DFT results

| compound | system | method | remark | result |
|---|---|---|---|---|
| CsCl-type RuAl Σ75 (3 -4 0)/(2 -11 10) asymmetric grain boundary (θ = 52.2°) with H solute atoms | lowest arrangement found, 3.0 solute atoms per nm² | r2SCAN + Landauer transport | this method missed its lab check on pure metals' clean boundaries; a lower structure may exist | impurity-induced excess boundary resistance (resistance × area) 0.105 fΩ m²; area-normalized resistance 1.45 fΩ m²; 1 − T̄ for electrons incident from the (3 -4 0) grain (T̄ = mean transmission probability) 66.2 %; 1 − T̄ for electrons incident from the (2 -11 10) grain (T̄ = mean transmission probability) 66.3 %; area-normalized Landauer conductance 0.4585 ×10¹⁵ S/m² |
| Mn at the symmetric Σ5 (210)[001] tilt GB in Mo (bcc) | substituting for Mo, 1.13 solute atoms per nm² | LDA + Landauer transport | the same calculation in r2SCAN missed its lab check on pure metals' clean boundaries; what a magnetic solute adds depends strongly on the functional; the functionals differ on the solute's moment; may not be converged; its magnetic state is unsure | impurity-induced excess boundary resistance (resistance × area) -0.028 fΩ m²; area-normalized resistance 0.865 fΩ m²; 1 − T̄ (T̄ = mean electron transmission probability) 52.3 %; area-normalized Landauer conductance 0.6046 ×10¹⁵ S/m² |